crystal & space group & theory & result \\
\hline
tetragonal LaPdPtSi$_{2}$ & No. 129 & DFT (r2SCAN) & electric field gradient V$_{zz}$ at La 4.76 ×10²¹ V/m²; η$_{Q}$(La) 0.00; modulus of the lanthanum nuclear quadrupole coupling e²Qq/h 23.7 MHz; max. NQR freq. (La) 5.08 MHz; electric field gradient V$_{zz}$ at Pd 1.56 ×10²¹ V/m²; η$_{Q}$(Pd) 0.00 \\
monoclinic Cl$_{6}$Cs$_{2}$KLa & No. 14 & r2SCAN+rVV10 & electric field gradient V$_{zz}$ at Cs -2.35 ×10²¹ V/m²; η$_{Q}$(Cs) 0.87; modulus of the cesium nuclear quadrupole coupling e²Qq/h 0.195 MHz; max. NQR freq. (Cs) 0.038 MHz; electric field gradient V$_{zz}$ at K 0.34 ×10²¹ V/m²; η$_{Q}$(K) 0.57 \\